Calculated properties

| formula | symmetry | case | theory | remark | result |
|---|---|---|---|---|---|
| triclinic ordered Cd₀.₆Hg₀.₂Zn₀.₂S | P1 | Ga atom occupying a Cd lattice site (GaCd) (site 1 of 3), 1 in 9 | r2SCAN+SOC | - | theoretical largest energy gap near the Fermi level 1.089 eV; theoretical energy gap between occupied and unoccupied states 0.000 eV |
| rhombohedral NaLaSe₂ | R3̄m | - | HSE06 hybrid DFT | - | theoretical minimum direct band gap 3.482 eV |
| orthorhombic Mn₃FePdNi₅ | Pmm2 | - | r2SCAN meta-GGA | doubtful: it relaxed to a cell whose proportions differ from the given one's by over 8% | bulk modulus 166 GPa |
| rhombohedral Mo₂RuNiSi₂ | R3m | - | r2SCAN meta-GGA | - | unit-cell edge length a 4.031 Å; cell parameter along the c axis 19.56 Å |
| RbK3Na2As2 | P3m1 | - | r2SCAN meta-GGA | - | theoretical bandgap energy 0.58 eV |
| NbS3-I | P-1 | W substituting for Nb (site 2 of 2), 1 in 8 | rVV10 | - | N(E) within ~0.4 eV of EF 0.208 states/eV per atom |
| trigonal Na₂ThF₆ | P3̄1m | (112̄0) slab, 8.4 Å film | HSE12+SOC | doubtful: it includes the strain energy of another functional's geometry | surface energy per unit area 0.54 J/m² |
| orthorhombic Co₄Ni | Immm | (001) slab, 6.1 Å film | PBEsol+SOC | - | net magnetization 1.51 μB per atom |